Within SevenNet-l3i5 (machine-learned potential), the (1 0 1) facet of Bi₂O₂Te (I4/mmm, No. 139) (11.4 Å thick) is found to have an E_surf of 0.31 J/m2. Within DFT (PBEsol), the (010) surface of Zr4CN3 (C2/m) (6.5 Å film) is found to have a N(E) within ~0.2 eV of E_F of 0.468 states/eV per atom.